## LiCuIn2S4 in I-4
r2SCAN results
total magnetic moment per atom: 0.00 μB/atom

## Pb3Ir4O14 in R-3m
r2SCAN results
total magnetic moment per atom: 0.08 μB/atom

## MgNi4O5 in P63/mmc
r2SCAN+U results
total magnetic moment per atom: 0.00 μB/atom

## Mg3CrN4 in P-43m
r2SCAN+rVV10 results
total magnetic moment per atom: 0.00 μB/atom

## AuCu3-type HoGa3
HSE06 results
remark: 4f moments left out
total magnetic moment per atom: 0.00 μB/atom

## Mg2Pt4Si in P4/mmm
r2SCAN results
total magnetic moment per atom: 0.00 μB/atom

## Al3NbO4(PO4)2 in C2221
r2SCAN results
total magnetic moment per atom: 0.00 μB/atom

## Mg2ZnTe3 in Cmc21
HSE06 results
total magnetic moment per atom: 0.00 μB/atom

## VWHg in P4/nmm
r2SCAN results
total magnetic moment per atom: 0.51 μB/atom

## ordered Hf14.5Ti0.5O16N9 in Cm
r2SCAN results
remark: the magnetic order is undecided
total magnetic moment per atom: 0.03 μB/atom

## Lu2Pd2Pb in P4/mbm
r2SCAN results
total magnetic moment per atom: 0.00 μB/atom

## Hf5Sn2C4 in P-3m1
r2SCAN results
total magnetic moment per atom: 0.00 μB/atom

## CaUHf22O24N16 in P1
r2SCANh results
total magnetic moment per atom: 0.00 μB/atom

## C11b NbSi2
r2SCAN results
total magnetic moment per atom: 0.00 μB/atom

## SrLa2O4 in Fd-3m
r2SCAN results
total magnetic moment per atom: 0.00 μB/atom

## HoY3Ti4O14 in C2/c
r2SCAN results
remark: 4f moments left out
total magnetic moment per atom: 0.00 μB/atom

## LaAcN2 in R-3m
r2SCAN+rVV10 results
total magnetic moment per atom: 0.00 μB/atom

## Hf2Ti4AuC4Cl3 in C2/m
PBEsol results
total magnetic moment per atom: 0.00 μB/atom

## LiSr2AlSb2Se in P2/m
r2SCAN results
total magnetic moment per atom: 0.00 μB/atom

## NdAlO3 in Imma
r2SCAN results
remark: 4f moments left out
total magnetic moment per atom: 0.00 μB/atom

## Ca14YRuO4(O2)14 in I-4m2
r2SCAN results
remark: the magnetic order is undecided
total magnetic moment per atom: 0.06 μB/atom

## La2ONBr in I-4m2
HSE06 results
total magnetic moment per atom: 0.00 μB/atom

## Ti10Mo6N15 in P4/mmm
r2SCAN results
total magnetic moment per atom: 0.00 μB/atom

## CaNi10Zn19 in P4/m
r2SCAN results
total magnetic moment per atom: 0.00 μB/atom

## ordered SnSe1.5S0.5 in C2
r2SCAN+rVV10 results
total magnetic moment per atom: 0.00 μB/atom

## Ir6Pt2B8IBr2 in P-1
r2SCAN results
total magnetic moment per atom: 0.00 μB/atom

## Cu5Al in P-62m
r2SCAN results
total magnetic moment per atom: 0.00 μB/atom

## K2La5In2Te6 in P63mc
r2SCAN+rVV10 results
total magnetic moment per atom: 0.00 μB/atom

## Cs2Li4SrGe24P24 in P4/m
r2SCAN+rVV10 results
total magnetic moment per atom: 0.00 μB/atom

## CaCoSc2SbI4 in R3m
r2SCAN+rVV10 results
total magnetic moment per atom: 0.00 μB/atom

## BaLaCuTe3 in Cmcm
r2SCAN results
total magnetic moment per atom: 0.00 μB/atom

## AcSnGe in Cmcm
LDA results
total magnetic moment per atom: 0.00 μB/atom